DFT results

cubic ordered Ba$_{0.75}$Sr$_{0.25}$O (Pm$\bar{3}$m) / GGA-PBE (remark: doubtful: the cell and its end members may not have kept one structure) / alloy formation enthalpy from the Fm$\bar{3}$m parent compounds BaO and SrO: 34.84 meV per atom